| formula | symmetry | case | theory | result |
|---|---|---|---|---|
| cubic Co<sub>8</sub>Fe<sub>3</sub>TiGe<sub>4</sub> | #221 | (110) surface plane | learned potential, on a structure that it relaxed and DFT didn't | MLIP adsorption energy of H (MLIP-relaxed structure, no DFT relaxation) -0.80 eV; MLIP adsorption energy of N (MLIP-relaxed structure, no DFT relaxation) -0.86 eV; ML-potential ΔE<sub>ads</sub>(NH<sub>2</sub>) on the ML-relaxed, not DFT-relaxed, structure -0.98 eV |
| tetragonal GaIr<sub>2</sub>Ge<sub>2</sub> | #116 | (102) surface plane, slab: large | learned potential, on a structure that it relaxed and DFT didn't | MLIP adsorption energy of H (MLIP-relaxed structure, no DFT relaxation) -0.45 eV; MLIP adsorption energy of S (MLIP-relaxed structure, no DFT relaxation) -1.01 eV; hydrogen adsorption energy minus sulfur adsorption energy from a machine-learning force field (MLFF), on an MLFF-optimised structure not optimised by DFT 0.56 eV |
| tetragonal Sn<sub>2</sub>Nb | #140 | (110) surface plane, slab: large | learned potential, on a structure that it relaxed and DFT didn't | MLIP adsorption energy of H (MLIP-relaxed structure, no DFT relaxation) -0.75 eV |